- Rh4Co5 (I4/mmm, #139), Zn substituting for Co (Zn_Co) (next to 8 Co and 4 Rh), substitution level 1/15: PBEsol+DMFT largest long-lived d-shell local moment in the paramagnetic state 0.989 μB, maximum instantaneous local moment of a d shell 1.721 μB
- cubic perovskite BaMoO3 (Pm-3m), Br substituting for O, 1 in 24: PBEsol+DMFT largest long-lived d-shell local moment in the paramagnetic state 1.039 μB, maximum instantaneous local moment of a d shell 1.967 μB